When an O atom (bonded to H and C, and to W of the surface) of intact adsorbed HCOOH on bare (110)-oriented tungsten surface (coverage 0.88 × 10¹⁴ cm⁻²) is calculated with PBEsol ΔSCF on r2SCAN+rVV10 geometries (remark: its lab check passed, but had no case like this), the core-level O 1s binding energy (from the Fermi level, calibrated to one measured line) is 533.46 eV.
We ran RPBE-D3//r2SCAN+rVV10 on adsorption system of GeH4 on hydroxylated Al2O3(0001) (α phase), 15.3 bridging OH nm^-2 (adsorbed without dissociation, 0.73/nm²) (remark: not checked against measurements) and found that its adsorption energy (negative if bound) is -0.32 eV.
When tetragonal molybdenum borosilicide (Mo5SiB2) in #140 (r2SCAN-optimized geometry) is calculated with LAK + Boltzmann transport with a constant mean free path (remark: not checked against measurements), the transverse orbital magnetoresistance Δρ/ρ (averaged over three axes, with field times mean free path at 100 T nm) is 4.1 %, the transverse orbital magnetoresistance Δρ/ρ (averaged over three axes, with field times mean free path at 1000 T nm) is 60 %, the longitudinal orbital magnetoresistance Δρ/ρ (averaged over three axes, with field times mean free path at 100 T nm) is 2.1 % and the longitudinal orbital magnetoresistance Δρ/ρ (averaged over three axes, with field times mean free path at 1000 T nm) is 23 %.
We ran ωB97M-V/SMD//B3LYP-D4 with no outer waters on the aqueous conversion of [Ti(C5H7O2)(OH)3(H2O)] (distorted octahedral, singlet, ligand bound by 2 carbonyl O) to [TiO(C5H7O2)(OH)(H2O)] (square pyramidal, singlet, ligand bound by 2 carbonyl O) (balanced by liquid water; ligand, in any protonation state: acetylacetonate) (remark: not checked against measurements) and found that its standard Gibbs energy change at 25 °C is 10.2 kJ/mol.
When PtCl(CO)2(g) dissociating to PtCl(CO)(g) and CO(g) is calculated with PBE0-D3(BJ)//ωB97X-D3(BJ) (remark: not checked against measurements), the bond dissociation energy at 0 K is 1.14 eV.
We ran r2SCAN meta-GGA on Si replacing Hf (SiHf) in monoclinic hafnia in #14 (total magnetic moment 0 μB for q = 0 and 1 μB for q = -1, metastable configuration at q = 0) (remark: from an extrapolated curve; such values missed their lab check) and found that its relaxation energy (charge -1, from the geometry of charge 0) is 2.27 eV.
When the (0001) hcp Ru/(110) bcc Mo heterojunction (most stable of 3 small trial structures, stack order bottom-up, domain matching of 15:14 surface cells, strains within 1.4%, 11° in-plane rotation between close-packed directions, random site exchange of ~25% of atoms between the two interfacial planes) is calculated with LAK + Landauer transport (remark: the same calculation in r2SCAN missed its lab check on sharp joins of pure metals; the mixing is imposed, and needn't be stable), the specific resistance is 0.822 fΩ m², the mean electron reflection probability (incident from the lower Ru) is 61.8 %, the mean electron reflection probability (incident from the upper Mo) is 43.7 % and the Landauer conductance per area is 0.6416 ×10¹⁵ S/m².
When hexagonal CsK2 in #194 (r2SCAN-optimized geometry) is calculated with r2SCAN meta-GGA, the mean Fermi velocity is 5.75 ×10⁵ m/s.